PET-OMat-S (machine-learned potential) predicts that Ti2ZrMoSi4 (Pm) has an energy of formation of -0.66 eV/atom.

DFT-PBEsol gives ScAlAs2 (P4/mmm) an energy of formation of -0.74 eV/atom.

DFT-PBEsol predicts that SrAg5 (P6/mmm) has an energy of formation of -0.17 eV/atom.

DFT-PBEsol predicts that In2ClBr (Amm2) has an energy of formation of -0.78 eV/atom.

revPBE predicts that BeCd2HgS4 (Pm) has an energy of formation of -0.58 eV/atom.

DFT (LDA) gives MgCoO2 (Pmmm) an energy of formation of -1.89 eV/atom.

PET-OMAD-S (machine-learned potential) predicts that Sb7GaP4As4 (Pmm2) has an energy of formation of 0.04 eV/atom.

DFT (LDA) predicts that a two-dimensional (2D) nanosheet of CuSnO2 has an energy of formation of -0.87 eV/atom.

LAK gives KEuHfMoO6 (F-43m) (remark: doubtful: it includes the strain energy of another functional's geometry) an energy of formation of -2.98 eV/atom.

DFT-PBE gives Hf4AlN3 (P63/mmc) (remark: doubtful: it includes the strain energy of another functional's geometry) an energy of formation of -1.40 eV/atom.

DFT-PBEsol gives TaW2SiGe5 (Cm) an energy of formation of -0.16 eV/atom.

DFT (r2SCAN) predicts that CoPdPAs (Pmm2) has an energy of formation of -0.26 eV/atom.

DFT-PBE gives NiTaO4 (Cmmm) an energy of formation of -1.87 eV/atom.

DFT (r2SCAN) predicts that HfVSe4 (P2/m) (remark: doubtful: it includes the strain energy of another functional's geometry) has an energy of formation of -1.14 eV/atom.

DFT-PBE gives TaPtSi2 (P4/mmm) an energy of formation of -0.40 eV/atom.

DFT (r2SCAN) gives TiRuP (P-62m) (remark: doubtful: it includes the strain energy of another functional's geometry) an energy of formation of -1.09 eV/atom.

DFT (LDA) predicts that Sr2TiZrO6 (P4/mmm) (remark: doubtful: it includes the strain energy of another functional's geometry) has an energy of formation of -3.56 eV/atom.

DFT (r2SCAN) gives ScInN2 (R-3m) (remark: doubtful: it includes the strain energy of another functional's geometry) an energy of formation of -1.07 eV/atom.

DFT-PBE predicts that CdHg2Se3 (Imm2) (remark: doubtful: it includes the strain energy of another functional's geometry) has an energy of formation of -0.36 eV/atom.

revTPSS gives WMo3O8 (P2/m) (remark: doubtful: it includes the strain energy of another functional's geometry) an energy of formation of -1.79 eV/atom.

DFT-PBE gives Mg3Zn5Te8 (Pm) an energy of formation of -0.57 eV/atom.

DFT-PBEsol predicts that Sc2In2AlN5 (C2/m) has an energy of formation of -0.96 eV/atom.

DFT-PBEsol predicts that LaTiAl2O6 (P4/nbm) has an energy of formation of -2.95 eV/atom.

DFT-PBE predicts that BiAlS3 (R3c) (remark: doubtful: it includes the strain energy of another functional's geometry) has an energy of formation of -0.63 eV/atom.